| Compound | Space group | Case | Functional | Result |
|---|---|---|---|---|
| Cr2HfTiN4 | P2/m, monoclinic | - | PBE | length of lattice vector a 5.066 Å; unit-cell edge length b 3.086 Å; unit-cell parameter c 5.325 Å; crystallographic density D_x 8.232 g/cc; mean NN distance 2.112 Å; conventional unit cell angle β 110.6 degrees |
| Ba2SnTiO6 | P4/mmm, tetragonal | (001) biaxial strain, ε = -3% | PBE | length of lattice vector a 3.996 Å; unit-cell parameter c 8.382 Å; crystallographic density D_x 6.666 g/cc; mean NN distance 2.166 Å; shortest center-to-vertex distance in the Ba coordination polyhedron 2.825 Å; longest Ba–neighbour distance in the first coordination sphere 2.943 Å |